{"compound": "orthorhombic Ga10Si2O19", "space_group": "#36", "method": "HSE06 hybrid DFT", "calculated direct gap Eg^dir [eV]": 4.19, "calculated Eg (with SOC) [eV]": 4.15}
{"compound": "Pd2PtAl6", "space_group": "I4/mcm", "system": "(001) surface", "method": "RPA, on RPBE's structures", "RPA adsorption energy of CO [eV]": -0.91}
{"compound": "tetragonal HfCo2B2", "space_group": "#139", "method": "r2SCAN meta-GGA", "incompressibility [GPa]": 262}
{"compound": "hexagonal Bi2S3", "space_group": "#186", "method": "r2SCAN+rVV10", "calculated offset of the lowest direct gap above the band gap Eg in a free-standing single layer [eV]": 0.35, "monolayer ionization potential [eV]": 6.65, "vacuum-level shift from one side of a freestanding layer to the other [eV]": 0.00, "calculated band gap increase from bulk to freestanding monolayer [eV]": 0.39, "isolated-layer net areal moment density m/A [μB per nm²]": 0}
{"compound": "orthorhombic Hf2WC3", "space_group": "#71", "method": "r2SCAN meta-GGA", "modulus of rigidity (G) [GPa]": 212, "E [GPa]": 512}
{"compound": "trigonal Mg7Zn2As2Te6", "space_group": "#164", "method": "r2SCAN+rVV10", "incompressibility [GPa]": 57}
{"compound": "orthorhombic LiSrBiMoO6", "space_group": "#33", "method": "derived from HSE06, and from the study of self-trapping (r2SCAN, with the carrier's self-interaction removed), with any spin-orbit correction", "calculated band gap (including any spin-orbit correction) minus the self-trapped electron level depth [eV]": 1.77}
{"compound": "tetragonal NaCoSi", "space_group": "#129", "method": "r2SCAN meta-GGA", "ρ_calc [g/cm^3]": 3.58, "E_coh [eV atom⁻¹]": 3.65, "total density of states (TDOS) at EF [per eV per atom]": 0.233}